{"formula": "YNi3AlB", "sg": "P6/mmm", "xc": "r²SCAN", "absorption of a small sphere in water (400 to 700 nm) [μm²/μm³]": 19, "absorption of a small sphere in water (700 to 1350 nm) [μm²/μm³]": 7.6}
{"formula": "LiGdAu2", "sg": "P6_3/mmc, hexagonal", "xc": "r²SCAN", "field gradient Vzz (Li) [×10²¹ V/m²]": 0.13, "field gradient's asymmetry (Li)": 0.01, "quadrupole coupling size (Li) [MHz]": 0.128, "highest NQR line (Li) [MHz]": 0.064, "field gradient Vzz (Gd) [×10²¹ V/m²]": -9.48, "field gradient's asymmetry (Gd)": 0.03}
{"formula": "Zr3Ru2Si4", "sg": "C2/m, monoclinic", "xc": "r²SCAN", "electrons per atom (filled shells, Zr 4d)": 3.1, "band centre from the Fermi level (filled shells, Zr 4d) [eV]": -2.58, "electrons per atom (filled shells, Ru 4d)": 7.5, "band centre from the Fermi level (filled shells, Ru 4d) [eV]": -3.04, "electrons per atom (filled shells, Si 3p)": 2.8, "band centre from the Fermi level (filled shells, Si 3p) [eV]": -3.88}
{"formula": "Ti2Co2Pt", "sg": "P4/mbm", "xc": "r²SCAN", "energy of formation [eV per atom]": -0.49}
{"formula": "Sn2MoO6", "sg": "P4_2/mnm, tetragonal", "xc": "r2SCAN+U shifted to the HSE06 gap", "calculated onset above band gap [eV]": 0.10, "onset of direct absorption at 10 per μm [eV]": 3.94, "direct absorption at 589 nm [per μm]": 0.96, "efficiency of an ideal solar cell 0.5 μm thick by direct absorption [%]": 11.1}
{"formula": "HfZn2Al", "sg": "P4/mmm, tetragonal", "xc": "r²SCAN", "field gradient Vzz (Hf) [×10²¹ V/m²]": -0.94, "field gradient's asymmetry (Hf)": 0.00, "quadrupole coupling size (Hf) [MHz]": 76.9, "highest NQR line (Hf) [MHz]": 16.5, "field gradient Vzz (Zn) [×10²¹ V/m²]": 4.88, "field gradient's asymmetry (Zn)": 0.28}
{"formula": "Tl2VBr4F2", "sg": "I4/mmm, tetragonal", "xc": "r2SCAN+U+rVV10", "electron density of states mass [m_e]": 24, "effective density of conduction states at 300 K [per cm³]": 3e+21, "distance to the next conduction band of its spin [eV]": 0.00, "hole mass [m_e]": 0.77, "hole density of states mass [m_e]": 0.81, "effective density of valence states at 300 K [per cm³]": 1.8e+19}
{"formula": "Bi2PuO4Cl", "sg": "P4/mmm, tetragonal", "xc": "r²SCAN", "energy of formation [eV per atom]": -2.11}
{"formula": "LaTiRh", "sg": "P4/nmm", "xc": "r²SCAN", "field gradient Vzz (La) [×10²¹ V/m²]": 1.35, "field gradient's asymmetry (La)": 0.00, "quadrupole coupling size (La) [MHz]": 6.75, "highest NQR line (La) [MHz]": 1.45, "field gradient Vzz (Ti) [×10²¹ V/m²]": 3.39, "field gradient's asymmetry (Ti)": 0.00}
{"formula": "BaCu4As3", "sg": "P4/mmm, tetragonal", "xc": "r²SCAN", "states at the Fermi level [per eV per atom]": 0.41}
{"formula": "Li2Ba2SbAs", "sg": "P-6m2, hexagonal", "xc": "r2SCAN+rVV10", "calculated least direct gap [eV]": 1.19, "calculated band gap with spin-orbit coupling [eV]": 0.94}
{"formula": "Pd2CuAl", "sg": "I4/mmm, tetragonal", "xc": "r²SCAN", "elastic constant (C11) [GPa]": 249, "elastic constant (C12) [GPa]": 132, "elastic constant (C13) [GPa]": 158, "elastic constant (C33) [GPa]": 205, "elastic constant (C44) [GPa]": 98.5, "elastic constant (C66) [GPa]": 82.0}